Calculated properties

hexagonal dilithium peroxide, [11-20] axis strained uniaxially by +1.6%
functional: PBEsol
energy relative to the unstrained cell: 0.936 meV/atom
uniaxial stress, positive in tension: 2.264 GPa

Cd₅SeTe₄ (R3m), -1.6% equibiaxial strain in (0001)
functional: MACE-MPA-0 (machine-learned potential)
energy relative to the unstrained cell: 3.727 meV/atom
mean in-plane stress, positive in tension: -1.073 GPa

Al₂NP (P3m1), -2.4% equibiaxial strain in (0001)
functional: PBE
energy relative to the unstrained cell: 12.39 meV/atom
mean in-plane stress, positive in tension: -5.421 GPa

elpasolite (dipotassium sodium aluminum hexafluoride), +1% equibiaxial strain in (111)
functional: PBEsol
energy relative to the unstrained cell: 0.746 meV/atom
mean in-plane stress, positive in tension: 0.883 GPa

MgZnO2 (P3m1), +1% biaxial strain in the (0001) plane
functional: MACE-MPA-0 (machine-learned potential)
energy relative to the unstrained cell: 1.518 meV/atom
mean in-plane stress, positive in tension: 1.946 GPa

aluminum orthoarsenate (I-4), [001] axis strained uniaxially by -2%
functional: PBEsol
energy relative to the unstrained cell: 0.765 meV/atom
uniaxial stress, positive in tension: -0.631 GPa

Si4GeC3 (P-43m), -1% uniaxial strain along [111]
functional: PBE
energy relative to the unstrained cell: 1.168 meV/atom
uniaxial stress, positive in tension: -2.983 GPa

FeNbTe4 (Pm), +3% biaxial strain in the (001) plane
functional: rev-vdW-DF2
remark: doubtful
energy relative to the unstrained cell: 12.64 meV/atom

hafnium zirconate (P-4m2), [001] axis strained uniaxially by -1%
functional: MACE-MPA-0+D3(BJ) (machine-learned potential)
energy relative to the unstrained cell: 1.054 meV/atom
uniaxial stress, positive in tension: -3.039 GPa

wurtzite AlAs (P63mc), +3% biaxial strain in the (0001) plane, other dimensions held
functional: rev-vdW-DF2
energy relative to the unstrained cell: 20.92 meV/atom
mean in-plane stress, positive in tension: 4.452 GPa

SnGe₂O₆ (C2), -2% equibiaxial strain in (010)
functional: MACE-MPA-0 (machine-learned potential)
energy relative to the unstrained cell: 2.908 meV/atom
mean in-plane stress, positive in tension: -1.557 GPa

MoSeTe, nanosheet, +1.5% in-plane uniaxial strain perpendicular to the shortest lattice vector
functional: PET-OMat-S (machine-learned potential)
energy relative to the unstrained cell: 1.994 meV/atom
uniaxial stress, positive in tension: 1.218 N/m